Computed values

[harmonic transition-state theory on RPBE//rev-vdW-DF2] reaction Mo(PhEt)2* → Mo(cyclo[C(CHCH3)CHCHCHCHCH])(PhEt)* + H* on Mo(110) precovered with 4.6 CN per nm², 1.75 nm² cell, PhEt: ethylbenzene: common logarithm of the rate constant of the back reaction in s⁻¹ per site, at 300 °C and unit coverages = 12.3